The (101) surface of GdSc4Fe5 (P4/m) was studied in r²SCAN, where its work function equals 3.20 eV.

Within r2SCAN+rVV10, the ScHg₂Sn (110) surface (I4/mmm) is found to have a work function of 4.21 eV.

the Mn₂CoGa (221) surface (P4₂/mnm) was studied in r²SCAN, where its work function equals 4.50 eV.

the distorted rutile molybdenum(IV) oxide (111̄) surface was studied in r²SCAN, where its work function equals 4.22 eV. When MoO2 (P21/c) is measured, the work function is 5.9 eV (photoemission spectroscopy).

The (110) surface of FeCoSb (F-43m) was studied in r²SCAN, where its work function equals 4.44 eV.

Within r²SCAN, the Hf₂TaFe₈Al (001) surface (P4̄m2) is found to have a work function of 4.34 eV.

Within r²SCAN, the NbNiSi (112) surface (Cmcm) is found to have a work function of 4.11 eV.

the cementite-type tricobalt carbide (110) surface was studied in r²SCAN, where its work function equals 4.70 eV.

Within r²SCAN, the Cr₃GaC (130) surface (Cmcm) is found to have a work function of 4.60 eV.

The (010) surface of Cs2V2As2S (Cmmm) was studied in r2SCAN+rVV10, where its work function equals 1.71 eV.

the MnFeCo₂Al₃ (110) surface (I4mm) was studied in r²SCAN, where its work function equals 4.76 eV.

the Ni₃AlSi₂ (202̄1) surface (P6/mmm) (spin-unpolarized) was studied in r²SCAN, where its work function equals 4.93 eV.

the NiPd₄ (0001) surface (P3̄m1) was studied in r²SCAN, where its work function equals 5.34 eV.

Within r²SCAN, the TcAlC₂ (101̄3) surface (P6₃/mmc) is found to have a work function of 4.51 eV.

Within r²SCAN, the Ti₆C (112̄3) surface (R3̄) is found to have a work function of 4.00 eV.

Within r²SCAN, the Ti₂NiB₃ (111) surface (Pmmm) (spin-unpolarized) is found to have a work function of 4.37 eV.

the HfZn₃ (213̄0) surface (P6₃/mmc) was studied in r²SCAN, where its work function equals 4.47 eV.

the Cu₃AsTe₄ (102) surface (I4̄2m) was studied in r2SCAN+rVV10, where its work function equals 5.14 eV.

Within r2SCAN+rVV10, the BaSbSe₂S (001) surface (P2₁/c) is found to have a work function of 4.35 eV.

The (111) surface of UOs3B (Pm-3m) was studied in PBEsol, where its work function equals 4.58 eV.

the Mn₃Pd₄In (210) surface (Pmma) was studied in r²SCAN, where its work function equals 4.20 eV.

the FePd₂Te₂ (001) surface (P2₁/m) was studied in r²SCAN, where its work function equals 4.65 eV.

the FeNiAs (102) surface (P4/nmm) was studied in r²SCAN, where its work function equals 4.65 eV.

The (111) surface of AgSbSe (P-1) was studied in r2SCAN+rVV10, where its work function equals 4.61 eV.

Within r²SCAN, the Sc₃MnC₄ (001) surface (Immm) is found to have a work function of 2.09 eV.

Within PBEsol, the (111) surface of RbRh2F6 (Fd-3m) is found to have a work function of 3.92 eV.

Within r²SCAN, the Co₂Rh (211) surface (Fd3̄m) is found to have a work function of 4.63 eV.

the W₄Mo (312) surface (I4/m) was studied in r²SCAN, where its work function equals 4.24 eV.

the B2 RuGa (221) surface (Pm3̄m) was studied in r²SCAN, where its work function equals 4.78 eV.

Within r2SCAN+rVV10, the CaSnN₂ (001) surface (I4̄2d) is found to have a work function of 3.41 eV.

The (202̄1) face of zirconium(III) nitride (ZrN) (P6₃/mmc) was studied in r²SCAN, where its work function equals 3.75 eV. Measurements on ZrN (Fm-3m) find a work function of 3.9 eV.

the Ti₃N₂ (112̄0) surface (R3̄c) was studied in r²SCAN, where its work function equals 3.36 eV.